* ScInN2 (I41/amd, #141): LDA hole effective mass (harmonic mean over directions) 0.513 m_0
* CaSnTe2 (P4/mmm), -1.5% biaxial strain in the (001) plane: PBEsol volume per atom 30.3 A^3/atom